First-principles data

crystal, symmetry, case, method, remark, result
titanium disilicide, No. 63, "phosphorus hopping between interstitial positions, in its equilibrium configuration P kicks out a host Si atom and occupies its site", PBEsol on rescaled r²SCAN geometries, "not checked against measurements; the lowest interstitial has a host atom off its site, which may take a high barrier to reach; in the undisturbed crystal it would dissolve less, bind to vacancies more strongly and perhaps move faster; a lower path may have been missed; reaching this path from the most stable site may cost more", migration barrier for diffusion within the (010) plane (without zero-point energy) 1.37 eV; migration barrier for diffusion within the (010) plane (with zero-point energy from r2SCAN) 1.36 eV
a Si dangling bond (backed by three C) near the interface of nitrided SiO2 on the polar faces of 4H-SiC, -, "0.7 Å into the 4H-SiC from interface 1, the Si face, (0001), of 4H-SiC against nitrided SiO2, total charge 0, reaction: Si• + H2S → Si-SH + H", HISS, one path at one site in one model; the bonds that change differ from those named; not checked against measurements, energy of the initial state relative to the neutral dangling bond alone and H2S in the gas 0.89 eV; energy of the transition state relative to the neutral dangling bond alone and H2S in the gas 1.05 eV
"amorphous SiOCN (hydrogen content 11 at.%, cell composition Si40O40N18C10H14)", -, "reaction Si-O + CH3OH → Si-OCH3 + H-O of one molecule with one Si-O bond, unreacted molecule next to one representative bond, d(Si–O) = 1.64 Å, ∠Si–O–Si = 120°, attacked Si bound to 2 O + 2 C, leaving O to 2 Si", r²SCAN+rVV10, the glass is a bond-switching model, distance from the attacked Si to the leaving O 1.64 Å; distance from the attacked Si to the molecule's O 5.40 Å; distance from the molecule's O to the transferred H 0.97 Å; distance from the leaving O to the transferred H 3.94 Å
"substitutional N on the Si sublattice with added H, close to the interface of SiO2 on Si(001) (model 3)", -, "in the amorphous SiO2, 0.8 Å away from interface 1", HSE06, one site in one model; the passivant doesn't stay bonded at the defect; its depth differs with its charge; this method missed its lab check, isotropic Si-29 hyperfine coupling of the atom with the most spin (charge state +1) -267.2 MHz
gas-phase silylation reaction CrO2Cl2 + Si2Cl6 → CrO2(SiCl3)Cl + SiCl4, -, -, PW6B95-D3(BJ)//ωB97X-D3(BJ), "not checked against measurements; a species has a lower, rearranged form", reaction enthalpy at 298 K -42.6 kJ/mol
hafnium dioxide, No. 29, "V_O–Y_Hf center, charge 0, spin 1/2, on the O site with 3 Hf at a mean 2.10 Å, about C1 symmetry, nucleus: O with 4 Hf at 2.04 to 2.25 Å, 5.46 Å from the atom with the most spin", r²SCAN on HSE06 geometries, the electron may be partly the host's own, quadrupole coupling eQVzz/h of ¹⁷O -1.13 MHz; net spin on the atom (in its Voronoi cell) 0.010 electrons
the reaction [CH3][N]1[Si]2[N]([CH3])[C]12[CH3]* → cyclo[C(CH3)(NCH3)N(CH3)Si]* on Ni(111), -, -, rev-vdW-DF2, further bonds break past the saddle, Si-N distance in the transition state (breaking bond) 2.56 Å; magnitude of the transition state's imaginary frequency (rigid slab) 76 cm-1; net Bader charge on the adsorbate in the transition state 0.66 e; zero-point correction to the forward barrier 0.00 eV
amorphous Ga-Zn oxide (Ga:Zn = 1:2), -, "Zn atom (bonded to 4 O; 4.00 Å from the defect) at an O vacancy holding two H (charge 0; as two H on metals; the missing O was bonded to 1 Ga and 3 Zn; nearest metals Zn at 2.0 Å, Ga at 2.2 Å, Zn at 2.3 Å, Zn at 2.3 Å and Ga at 3.3 Å)", LAK on r²SCAN geometries, such values missed their lab check; a learned potential made the glass, quadrupole coupling C_Q of ⁶⁷Zn -12.5 MHz
α-cristobalite SiO2(101) with 4.9 single silanols per nm², -, "band of the antisymmetric Si-O stretch of OH bonded to Si (one mode per cell) at the reacting site after the step Si-O-H* + HfCl4 → Si-O-HfCl3* + HCl (earlier: SiCl4 binds at O-H and loses Cl as HCl, then H2O replaces the grafted group's Cl with OH, releasing HCl (three times)), 1.6 nm² cell", rev-vdW-DF2, not checked against measurements; the product may have lower forms, "infrared intensity (per cell, field normal to the surface) 11 km/mol"
rhodium monosilicide, No. 62, "phosphorus hopping between interstitial positions, in its equilibrium configuration P kicks out a host Si atom and occupies its site", PBEsol on rescaled r²SCAN geometries, "not checked against measurements; the lowest interstitial has a host atom off its site, which may take a high barrier to reach; in the undisturbed crystal it would dissolve less, bind to vacancies more strongly and perhaps move faster; one hop wasn't confirmed by a DFT saddle, so a barrier may be higher; reaching this path from the most stable site may cost more", migration barrier for diffusion in three dimensions (without zero-point energy) 1.22 eV; migration barrier for diffusion in three dimensions (with zero-point energy from r2SCAN) 1.22 eV
Ru(10-10) with 1.1 Cl/nm² on the terrace, -, "etch step *RuO2 + *Cl → RuO2Cl(g) (the Ru is an adatom, and takes Cl from the terrace), 0.92 nm² surface cell", rev-vdW-DF2//r²SCAN+rVV10, not checked against measurements; its electronic state is in doubt; r2SCAN+rVV10's magnetism here may be an artefact; the open-shell product is less sure, "overall barrier (largest rise from any state to a later one, desorption included) 6.85 eV"
clean β-Si3N4(0001) surface, -, "surface N atom (bonded to 2 Si, and to Sn of the adsorbate; 0.1 Å below the adsorbate-free surface's top heavy atom) beside intact adsorbed Sn(NMe2)4, areal coverage of 0.67 per square nanometer", r²SCAN ΔSCF on r²SCAN+rVV10 geometries, "its lab check passed, but had no case like this; the surface is metastable, as it has a lower form", "core-level N 1s binding energy (from the vacuum level of the adsorbate-free surface, calibrated to one measured line) 402.87 eV; core-level N 1s binding-energy shift (relative to the substrate's own line) 0.23 eV; initial-state part of the N 1s shift (relative to the substrate's own line) 0.71 eV; final-state (screening) part of the N 1s shift (relative to the substrate's own line) -0.48 eV"
4-atom Zn nucleus on a Cu(111) substrate, -, lowest in energy among the flat-lying isomers, r²SCAN+rVV10, -, shortest Zn-Zn distance within the cluster 2.59 Å; shortest distance to a surface Cu atom 2.40 Å; net Bader charge on the cluster 0.48 e; net Hirshfeld spin moment on the cluster 0.0 μB; adhesion energy against the free cluster frozen in this shape (positive if bound) 5.88 eV
monoclinic zirconium oxide, -, "Ti_Zr–Ga_Zr center, charge 0, spin 1/2, about C1 symmetry, nucleus: Ti with 7 O at 1.85 to 2.48 Å, part of the defect, 1.96 Å from the atom with the most spin", r²SCAN on HSE06 geometries, "a lower, rearranged state exists", net spin on the atom (in its Voronoi cell) -0.035 electrons
third transition state in the aqueous cleavage of the Ge-O bond of Ge(OH)3-OGe(OH)3 (a cluster model of GeO2) by oxalic acid, -, "3 further explicit waters, etchant at 1 mol/L, associative path; at this point: Ge-O forms and H transfer", ωB97M-V/SMD//B3LYP-D4, -, Ge-O Wiberg bond order (bond to the leaving group) 0.66; intrinsic atomic orbital charge on the central Ge 1.72 e; intrinsic atomic orbital charge on the leaving O -0.94 e; Ge-O Wiberg bond order (forming bond) 0.17
the reaction SiH3N(CH3)2* → N(CH3)2* + SiH3* on Co/Si-terminated CoSi(100) precovered with 3.4 CO per nm², -, 1.17 nm² cell, RPBE//rev-vdW-DF2, "only an estimate, as no saddle converged; the clean surface's value is doubtful", "energy of the transition state less that on the clean surface, both relative to the gas 0.05 eV"
hafnium zirconate, No. 65, Cd_Hf center, HSE06, the host's gap may be too narrow, transition level above valence band (+2/+1) 0.57 eV; transition level below conduction band (+2/+1) 4.79 eV; transition level above valence band (+1/-2) 0.75 eV; transition level below conduction band (+1/-2) 4.61 eV
product-side complex on the gas-phase ligand-exchange pathway from TiBr4 + Ga(CH3)3 to Ti(CH3)Br3 + Ga(CH3)2Br, -, singlet spin state, PW6B95-D3(BJ)//ωB97X-D3(BJ), not checked against measurements, enthalpy at 298 K relative to the separated reactants -50.4 kJ/mol
gas-phase insertion pathway from YCl3 + SiCl2 to Y(SiCl3)Cl2, -, -, ωB97X-D3(BJ), -, Y-Cl distance (reacting bond in the first reactant) 2.43 Å; Y-Cl Mayer bond order (reacting bond in the first reactant) 1.02; Hirshfeld charge on the Y in the first reactant 0.87 e
GeSe2 glass, -, "reaction Se-Se + CH3OH → Se-OCH3 + H-Se of one molecule with one Se-Se bond, at one 2.36 Å bond picked for a low transition state, with the attacked Se bonded to 1 Ge and 1 Se, and the leaving Se to 1 Se and 1 Ge at an angle of 101° to the bond", r²SCAN+rVV10, this method missed its lab check on reaction energies; a learned potential made the glass, "reaction energy (from the free gas and the empty glass, negative if favourable) 1.01 eV"
wurtzite gallium(III) nitride, No. 186, "Sc_Ga–Be_Ga center, M_tot = 1 μ_B at q = 0, M_tot = 0 μ_B at q = -1", DD-r²SCAN, -, mass-weighted displacement ΔQ between the charge states (0/-1) 2.89 amu^½ Å; largest displacement of an atom between the charge states (0/-1) 0.44 Å
pristine (0001) facet of α-phase Al2O3, -, "surface O atom (bonded to Al, and to W of the adsorbate; 1.4 Å above the adsorbate-free surface's top heavy atom) beside reacted WOCl4 (split into Cl2OW (on Al and O) and 2 × Cl (on Al)), areal coverage of 0.73 per square nanometer", r²SCAN ΔSCF on r²SCAN+rVV10 geometries, "its lab check passed, but had no case like this; other products may be lower; less sure, as electrons probably drifted into a level that the hole pulls down", "core-level O 1s binding energy (from the vacuum level of the adsorbate-free surface, calibrated to one measured line) 536.46 eV; core-level O 1s binding-energy shift (relative to the substrate's own line) 1.13 eV; final-state (screening) part of the O 1s shift (relative to the substrate's own line) -0.78 eV"
amorphous In-Ga mixed oxide with a molar In-to-Ga ratio of 1:1, -, "Ga atom (bonded to 4 O; 3.96 Å from the defect) at two interstitial H from a split H2 (charge 0; as one H on metal and a hydroxyl; the metals nearest to either H are In at 1.8 Å, Ga at 2.3 Å, In at 2.7 Å, In at 2.7 Å and In at 2.8 Å)", r2SCAN, not checked against measurements; a learned potential made the glass; with the core hole its sign may differ, initial-state Ga 1s binding-energy shift (relative to its element's mean in the defect-free film) -0.61 eV; initial-state Ga 1s binding-energy shift (relative to the same atom without the defect) -0.21 eV
the gas-phase ion-pair formation e⁻ + BMe2(NC4H8) → BMe(NC4H8)⁺ + CH3⁻ + e⁻, -, ligand: pyrrolidino, r²SCAN-D4//ωB97X-D3(BJ), not checked against measurements, thermochemical threshold energy at 0 K 9.77 eV